First-principles data

Task: estimate the r2SCAN+D3(BJ) result for HHfITe in R3m ([1-100], [0001] shear strain component = +6.75%).
Answer: me* 0.54 m_e

Q: What does HSEsol+SOC give for AgInGa5 in P4/mmm (+2.4% biaxial strain in the (110) plane) (remark: doubtful)?
A: The strain energy is 3.019 meV atom⁻¹.

Task: estimate the r²SCAN result for CdHf4Pt4Zn3 in P-1 (ε_biax = +1.2% in the (010) plane).
Answer: mean density of states in a window of roughly ±0.4 eV centred on EF 0.385 states/eV per atom, strain energy 4.283 meV atom⁻¹ and average in-plane normal stress (+ tensile, − compressive) 3.353 GPa

Q: What does GW (G0W0 from PBEsol) give for Al3As4In2P in Imm2?
A: The calculated band gap is 1.76 eV.

Q: What does DD-RSH-CAM give for C2H6N4Se2 in P21/c (at 3 gigapascals)?
A: The calculated band gap is 2.66 eV.

Q: What does PBEsol give for Fr9P2Sb in Immm?
A: The cell volume per atom is 44.9 Å³/atom.

Task: estimate the HSE06 result for CdPb4Te5 in I4/mmm (ε_biax = -1% in the (001) plane).
Answer: calculated band gap 0.64 eV

Task: estimate the MACE-MPA-0 (machine-learned potential) result for AgNiSr2 in P63/mmc (keeping the Sr2NiCu lattice).
Answer: G_VRH 11.66 GPa, Hill Young's modulus EH 31.65 GPa, single-crystal elastic constant C11 71.32 GPa, single-crystal elastic constant C12 46.53 GPa, single-crystal elastic constant C13 18.20 GPa and single-crystal elastic constant C33 46.24 GPa